First-principles data

BaTeSe [Fmmm], +1% biaxial strain in the (010) plane
functional: vdW-DF
energy relative to the unstrained cell: 1.855 meV/atom
mean in-plane stress, positive in tension: 0.761 GPa

ordered Mg0.25Zn0.75O [P-4m2], +3% uniaxial strain along [110]
functional: DFT (PBEsol)
energy relative to the unstrained cell: 2.041 meV/atom
uniaxial stress, positive in tension: 1.983 GPa

pseudobrookite MgTi2O5, +6.75% shear strain between [010] and [001]
functional: CHGNet 0.3.0 (machine-learned potential)
energy relative to the unstrained cell: 9.003 meV/atom
shear stress: 3.648 GPa

PbGeO3 [Pm-3m], -1% uniaxial strain along [001]
functional: vdW-DF-cx
energy relative to the unstrained cell: 0.795 meV/atom
uniaxial stress, positive in tension: -2.157 GPa

ordered Ba1.5Sr0.5Bi [Immm], -0.75% biaxial strain in the (010) plane
functional: PET-OMat-S (machine-learned potential)
energy relative to the unstrained cell: 0.698 meV/atom
mean in-plane stress, positive in tension: -0.334 GPa

HfSiO4 [Cmmm], +2.4% biaxial strain in the (001) plane, other dimensions held
functional: DFT (PBE)
energy relative to the unstrained cell: 17.97 meV/atom
mean in-plane stress, positive in tension: 11.03 GPa

lanthanum yttrium oxide (La3YO6) [Pm], -1.5% biaxial strain in the (001) plane, other dimensions held
functional: DFT (r2SCAN)
energy relative to the unstrained cell: 6.483 meV/atom
mean in-plane stress, positive in tension: -4.193 GPa

Hf3ZrO8 [Amm2], +0.8% biaxial strain in the (001) plane
functional: MACE-MPA-0+D3(BJ) (machine-learned potential)
energy relative to the unstrained cell: 2.582 meV/atom
mean in-plane stress, positive in tension: 4.545 GPa